Simulation summary

When the aqueous cleavage of the Si-Si bond of SiH(OH)-SiH2 in the ring SiH(OH)(SiH2)4 (a cluster model of amorphous silicon) by HF (1 M etchant, 3 more waters treated explicitly, associative channel) is calculated with ωB97M-V/SMD//B3LYP-D4 (remark: this method missed its lab check), the ΔEel(separated reactants → product complex) is -147.8 kJ mol⁻¹.